Computed values

crystal  system  functional  remark  transition level above valence band of Si0.75Ge0.25 (+1/0) [eV]
a Si vacancy with added 3 H near the interface of SiO2 on Si0.75Ge0.25(001) strained to Si  3.5 Å into the Si0.75Ge0.25 from interface 1  r2SCAN meta-GGA  one site in one model; one charge is only metastable; the same calculation in HSE06 missed its lab check  -0.35